Calculated properties

At the r2SCAN level, orthorhombic Y2Co3Ga9 (space group Cmcm) shows an enthalpy of formation of -0.46 eV per atom.

According to r²SCAN+rVV10, tetragonal Ba8P5Br (space group I-4) has an enthalpy of formation of -1.46 eV per atom.